Computed values

r²SCAN with HSE06 band edges run on chalcopyrite silver aluminum sulfide in I-42d, phosphorus atom occupying a sulfur lattice site (PS) finished: unpaired electrons (charge +1) = 0.00, unpaired electrons (charge 0) = 1, unpaired electrons (charge -1) = 0.00
r²SCAN+rVV10 with HSE06 band edges run on 2H-tungsten diselenide in P63/mmc, nickel atom occupying a tungsten lattice site (NiW) (remark: further charges may be stable) finished: unpaired electrons (charge +1) = 1, unpaired electrons (charge -1) = 1
r²SCAN+rVV10 with HSE06 band edges run on sodium dipotassium citrate in P-1, chlorine atom occupying an oxygen lattice site (ClO), site 2i at 0.41 0.09 0.2 finished: unpaired electrons (charge +1) = 0.00, unpaired electrons (charge 0) = 1, unpaired electrons (charge -1) = 0.00
r²SCAN+rVV10 with HSE06 band edges run on Cu2GaAlTe4 in I-4, aluminum-site vacancy (VAl) finished: unpaired electrons (charge 0) = 1, unpaired electrons (charge -2) = 1, unpaired electrons (charge -3) = 0.00
r²SCAN with HSE06 band edges run on KBi2CuS4 in Cmc21, K on Cu's site finished: unpaired electrons (charge +1) = 1, unpaired electrons (charge 0) = 0.00
r²SCAN+rVV10 with HSE06 band edges run on β-GaSe in P63/mmc, Ga vacancy (remark: further charges may be stable) finished: unpaired electrons (charge -1) = 0.00, unpaired electrons (charge -2) = 1, unpaired electrons (charge -3) = 0.00
r²SCAN+rVV10 with HSE06 band edges run on palladium selenite in P21/m, fluorine atom occupying an oxygen lattice site (FO), site 4f at 0.3 0.54 0.29 finished: unpaired electrons (charge +1) = 0.00, unpaired electrons (charge 0) = 1, unpaired electrons (charge -1) = 0.00
r²SCAN with HSE06 band edges run on ordered Cd0.25Zn0.75S in P-43m, chromium atom occupying a zinc lattice site (CrZn) (remark: further charges may be stable) finished: unpaired electrons (charge +2) = 2, unpaired electrons (charge +1) = 3, unpaired electrons (charge 0) = 4, unpaired electrons (charge -1) = 5
r²SCAN with HSE06 band edges run on Cu2SiSeS2 in Imm2, phosphorus atom occupying a silicon lattice site (PSi) finished: unpaired electrons (charge +1) = 0.00, unpaired electrons (charge 0) = 1, unpaired electrons (charge -1) = 0.00
r²SCAN with HSE06 band edges run on zircon-type ScPO4 in I41/amd, Sc vacancy finished: unpaired electrons (charge -2) = 1, unpaired electrons (charge -3) = 0.00
r²SCAN with HSE06 band edges run on Zn3Mo2O9 in P21/m, Cr on Zn's site, site 2a at 0 0 0 (remark: further charges may be stable) finished: unpaired electrons (charge +2) = 2, unpaired electrons (charge +1) = 3, unpaired electrons (charge 0) = 4
r²SCAN+rVV10 with HSE06 band edges run on PdGeO4 in C2/m, interstitial O finished: unpaired electrons (charge +2) = 0.00, unpaired electrons (charge +1) = 1, unpaired electrons (charge 0) = 0.00
r²SCAN with HSE06 band edges run on Zn3TeS2 in Cc, Ce on Zn's site, site 4a at 0.04 0.24 0.5 (remark: further charges may be stable) finished: unpaired electrons (charge +1) = 1, unpaired electrons (charge 0) = 2
r²SCAN with HSE06 band edges run on double perovskite barium indium niobate, fluorine atom occupying an oxygen lattice site (FO) (remark: further charges may be stable) finished: unpaired electrons (charge +1) = 0.00, unpaired electrons (charge 0) = 1
r²SCAN+rVV10 with HSE06 band edges run on InAsS3 in Cmc21, indium-site vacancy (VIn) (remark: further charges may be stable) finished: unpaired electrons (charge +2) = 1, unpaired electrons (charge -3) = 0.00
r²SCAN with HSE06 band edges run on ordered Mg0.125Zn0.875O in Cm, lithium atom occupying a zinc lattice site (LiZn), site 2a at 0.58 0 0.67 (remark: further charges may be stable) finished: unpaired electrons (charge 0) = 1, unpaired electrons (charge -1) = 0.00
r²SCAN with HSE06 band edges run on GeTa2O6 in Cc, Cl on O's site, site 4a at 0.42 0.42 0.08 finished: unpaired electrons (charge +1) = 0.00, unpaired electrons (charge 0) = 1, unpaired electrons (charge -1) = 0.00
r²SCAN with HSE06 band edges run on SrZn2(AsO4)2 in P21/c, manganese atom occupying a zinc lattice site (MnZn), site 4e at 0.43 0.07 0.72 (remark: further charges may be stable) finished: unpaired electrons (charge +2) = 3, unpaired electrons (charge +1) = 4, unpaired electrons (charge -1) = 4
r²SCAN+rVV10 with HSE06 band edges run on 2H-WS2 in P63/mmc, interstitial H finished: unpaired electrons (charge +1) = 0.00, unpaired electrons (charge 0) = 1, unpaired electrons (charge -1) = 0.00
r²SCAN with HSE06 band edges run on 2H-YCuO2 in P63/mmc, F on O's site finished: unpaired electrons (charge +1) = 0.00, unpaired electrons (charge 0) = 1, unpaired electrons (charge -1) = 0.00
r²SCAN with HSE06 band edges run on Mg2TaN3 in C2/m, carbon atom occupying a nitrogen lattice site (CN), site 4i at 0.23 0 0.74 (remark: further charges may be stable) finished: unpaired electrons (charge 0) = 1, unpaired electrons (charge -1) = 0.00
r²SCAN with HSE06 band edges run on YAG (Y3Al5O12) in Ia-3d, Cl on O's site (remark: further charges may be stable) finished: unpaired electrons (charge +1) = 0.00, unpaired electrons (charge 0) = 1
r²SCAN with HSE06 band edges run on lithium orthogermanate in Cmcm, lithium-site vacancy (VLi), site 8g at 0.15 0.27 0.25 (remark: further charges may be stable) finished: unpaired electrons (charge 0) = 1, unpaired electrons (charge -1) = 0.00
r²SCAN with HSE06 band edges run on MgBe2S3 in Cc, interstitial Mg (remark: further charges may be stable) finished: unpaired electrons (charge +2) = 0.00, unpaired electrons (charge +1) = 1, unpaired electrons (charge 0) = 0.00
r²SCAN with HSE06 band edges run on ordered Hg0.5Cd0.5O in R-3m, lanthanum atom occupying a mercury lattice site (LaHg) (remark: further charges may be stable) finished: unpaired electrons (charge +1) = 0.00, unpaired electrons (charge 0) = 1
r²SCAN with HSE06 band edges run on β-aluminum titanate, magnesium atom occupying an aluminum lattice site (MgAl) finished: unpaired electrons (charge +2) = 1, unpaired electrons (charge +1) = 0.00, unpaired electrons (charge 0) = 1, unpaired electrons (charge -1) = 0.00
r²SCAN with HSE06 band edges run on baddeleyite-type hafnium oxide, sodium atom occupying a hafnium lattice site (NaHf) finished: unpaired electrons (charge -1) = 0.00, unpaired electrons (charge -2) = 1, unpaired electrons (charge -3) = 0.00
r²SCAN with HSE06 band edges run on cubic zinc indium sulfide, indium-site vacancy (VIn) (remark: further charges may be stable) finished: unpaired electrons (charge +3) = 0.00, unpaired electrons (charge +2) = 1, unpaired electrons (charge +1) = 0.00, unpaired electrons (charge -1) = 0.00, unpaired electrons (charge -3) = 0.00
r²SCAN with HSE06 band edges run on pseudowollastonite-type strontium metasilicate, oxygen-site vacancy (VO), site 8f at 0.22 0.41 0.38 (remark: further charges may be stable) finished: unpaired electrons (charge +2) = 0.00, unpaired electrons (charge +1) = 1, unpaired electrons (charge 0) = 0.00
r²SCAN with HSE06 band edges run on Ge3O4 in P42/mbc, chlorine atom occupying an oxygen lattice site (ClO), site 8g at 0.33 0.83 0.25 finished: unpaired electrons (charge +1) = 0.00, unpaired electrons (charge 0) = 1, unpaired electrons (charge -1) = 0.00
r²SCAN with HSE06 band edges run on Sc2SeS2 in Immm, interstitial Se (remark: further charges may be stable) finished: unpaired electrons (charge +4) = 0.00, unpaired electrons (charge +3) = 1, unpaired electrons (charge 0) = 0.00, unpaired electrons (charge -1) = 1, unpaired electrons (charge -2) = 0.00
r²SCAN with HSE06 band edges run on pyrite-type ruthenium ditelluride, ruthenium-site vacancy (VRu) (remark: further charges may be stable) finished: unpaired electrons (charge +2) = 2